Computed values

Calculations on Al(C2H5)3* dissociation to Al(C2H5)2* and C2H5* on the Al-terminated θ-CuAl2(001) surface at a precoverage of 6.2 C2H5 nm⁻² (1.46 nm² surface supercell) with optB88-vdW//rev-vdW-DF2 (remark: the same calculation in rev-vdW-DF2 missed its lab check on clean surfaces' barriers; the surface itself rearranges; the layer rearranges into a higher form than its reference, and a lower one may exist; it binds differently on the clean surface) yield a change in apparent activation energy relative to the clean surface, both measured from the gas phase of 2.67 eV. With RPBE//rev-vdW-DF2, we obtain for the reaction Ru(acac)2(CO)2* → Ru(CH3C(O)CHC(CH2)O)(acac)(CO)2* + H* on Ru(0001) precovered with 7.5 H per nm² (1.59 nm² cell, acac: acetylacetonate) a change in apparent activation energy relative to the clean surface, both measured from the gas phase of 0.46 eV.